We ran DFT (r2SCAN) on a random alloy of In0.625Mo0.375N [P63mc] (remark: The cell didn't keep the structure that is given, since its atoms moved up to 1.7 Å from their sites and it was strained by 5%, so its values are those of a distorted form) and found that its average volume per atom is 14.7 Å³/atom. We ran r2SCAN with HSE06 band edges on Se vacancy in ZnBe3Se4 [P-43m] (in the growth that favours it most) (remark: further charges may be stable) and found that its formation energy ΔEf with the Fermi level at the center of the bandgap is 2.55 eV. When a Be–Ca defect pair (Be_{Ga}–Ca_{Ga}) in monoclinic gallium oxide is calculated with DFT (r2SCAN), the binding energy for Be_{Ga}× + Ca_{Ga}× -> (Be_{Ga}-Ca_{Ga})× (positive = bound) is 0.69 eV, the binding energy for Be_{Ga}× + Ca_{Ga}′ -> (Be_{Ga}-Ca_{Ga})′ (positive = bound) is 0.43 eV and the binding energy for Be_{Ga}′ + Ca_{Ga}′ -> (Be_{Ga}-Ca_{Ga})′′ (positive = bound) is -0.24 eV. When a (001) slab of C5H4N2O5Pb [P21/c] (terminated by H (out of PbH2O), with H (out of PbH2O), O (out of CO2N), H (out of CHON), CON (out of CHON), C3O, CON (out of CO2N), H, PbHO (out of PbH2O), PbHO (out of PbH2O) and H beneath, from the bulk band edges) is calculated with hybrid DFT (HSE06), the EA is 2.45 eV.